DFT-PBEsol gives the (11-20) surface of Al4AsSb3 (R3m) (8.5 Å film) an ionization energy of 4.99 eV.

DFT-PBE gives rocksalt PbSe(110) (#225) (6.5 Å thick film) a surface energy of 0.51 J/m2.

DFT-PBEsol predicts that the neutral O vacancy (VO) (site 3 of 6) in orthorhombic Hf3 O8 Zr1 (#25) (calculated in a cell of 24 atoms) has a largest shift of a host atom of 0.189 Å.

DFT-PBEsol gives Pt2GeSi (Pmn21) a lattice constant a of 3.638 Å, a lattice constant b of 5.707 Å, a lattice constant c of 5.993 Å, a density of 13.10 g/cm³, a mean distance to the nearest neighbour of 2.460 Å and a shortest distance between two atoms of 2.424 Å.

DFT-r2SCAN gives a P substitutional on Si (PSi) (site 6 of 7) in trigonal Ge5 Si7 (#156) (substituted fraction x = 1/21) (remark: doubtful: it includes the strain energy of another functional's geometry) a substitution energy of 0.60 eV.

optB86b-vdW predicts that the (11-20) surface of InGaNAs (P3m1) (3.7 Å film) (remark: doubtful: it includes the strain energy of another functional's geometry) has a surface energy of 0.62 J/m2.

rev-vdW-DF2 predicts that a sheet of SnSb2S2Te2 (R3m) (2 layers) (remark: doubtful) has an ionization energy of 4.47 eV.

DFT-PBE predicts that a film, in (100) orientation, of Hf1 O2 (approximately 10 Å thick, with Se on the outermost O sites) has an electron affinity of 4.97 eV.